Calculated properties

CaZn2MnF8 (I-4) by r2SCAN with spin–orbit coupling => magnetic anisotropy constant -0.012 MJ/m³, magnetic anisotropy energy -0.010 meV per magnetic atom
chalcopyrite copper aluminium ditelluride, on the r2SCAN+rVV10 structure by G0W0@r2SCAN => computed least direct gap 2.39 eV [expt.: band gap 2.06 eV (approximate)]
rhombohedral dibismuth triselenide (R-3m), electrons by r2SCAN with spin–orbit coupling (remark: The undoped crystal's own electrons and holes change the coefficient by 10 μV/K or more up to 10¹⁸ per cm³ at 300 K, up to 10¹⁹ at 600 K and up to 10¹⁹ at 900 K, and the second set's often at heavier doping and lower temperature too. Those values hang on the gap, and on giving electrons and holes the same relaxation time. r2SCAN usually makes a gap too narrow. HSE06 gives these bands a gap of 0.09 eV) => Seebeck coefficient at 600 K (doping 1e+18 per cm³) -54 μV/K
Bi6GeSe10 (R-3m), holes by HSE06 with spin–orbit coupling => highest power factor over relaxation time (300 K) 14 ×10¹⁰ W/(m K² s)
VPd3 (P63/mmc) by r2SCAN with spin–orbit coupling => orbital moments (spins along c, V) 0.009 μB, orbital moments (spins along a, V) 0.011 μB
Ni31Si12 (P321) by r²SCAN => lowest plasmon 19.79 eV
CuNb3O8 (P21/c), Cl on O's site, site 4e at 0.15 0.07 0.45, in the growth that favours it most by r2SCAN with HSE06 band edges (remark: further charges may be stable) => formation energy with Fermi level at valence band top (charge +1) 1.41 eV
Sb2SiTe4 (R-3m), electrons by r2SCAN with spin–orbit coupling (remark: The undoped crystal's own electrons and holes change the coefficient by 10 μV/K or more up to 10¹⁹ per cm³ at 300 K, up to 10²⁰ at 600 K and up to 10²⁰ at 900 K, and the second set's often at heavier doping and lower temperature too. Those values, of which some even have their sign reversed, hang on the gap, and on giving electrons and holes the same relaxation time. r2SCAN usually makes a gap too narrow. HSE06 gives these bands a gap of 0.13 eV) => highest power factor over relaxation time (with a coefficient of at least 100 microvolt per K, 300 K) 7.8 ×10¹⁰ W/(m K² s)
Hf4Fe3Ru (P4/mmm) by r2SCAN with spin–orbit coupling => magnetic anisotropy constant -1.83 MJ/m³, magnetic anisotropy energy -0.48 meV per magnetic atom
La4GaN2 (Cmcm) by r²SCAN => field gradient Vzz (Ga) 5.15 ×10²¹ V/m², field gradient's asymmetry (Ga) 0.60, quadrupole coupling size (Ga) 21.3 MHz, highest NQR line (Ga) 11.3 MHz, field gradient Vzz (N) 0.35 ×10²¹ V/m², field gradient's asymmetry (N) 0.77
K8Br4Cl3 (C2/m) by r2SCAN+rVV10 shifted to the HSE06 gap => refractive index at long wavelengths 1.78, electronic permittivity 3.17, refractive index at 589 nm 2.26, birefringence at long wavelengths 0.050, birefringence at 589 nm 0.311, onset of direct absorption at 1 per μm 1.02 eV
Li4InOsO6 (C2) by r²SCAN => field gradient Vzz (Os) -2.14 ×10²¹ V/m², field gradient's asymmetry (Os) 0.35
TaN contact on BP(110) by r²SCAN => interface energy 0.66 J/m²
HfO2 (Pca21), interstitial Al, in the growth that favours it most by r2SCAN with HSE06 band edges => formation energy with Fermi level in mid gap 1.06 eV
Sr8NiCu2 (C2/m) by r2SCAN+rVV10 => electrons per atom (filled shells, Ni 3d) 9.2, band centre from the Fermi level (filled shells, Ni 3d) -1.47 eV, electrons per atom (filled shells, Cu 3d) 9.9, band centre from the Fermi level (filled shells, Cu 3d) -2.91 eV
PuOs2Si2 (I4/mmm), 189Os Mössbauer spectrum by r²SCAN => isomer shift against a source of ¹⁸⁹Ir (Os) 0.03 mm/s, quadrupole coupling (Os) 10.38 mm/s, field gradient Vzz (Os) 14.6 ×10²¹ V/m², field gradient's asymmetry (Os) 0.00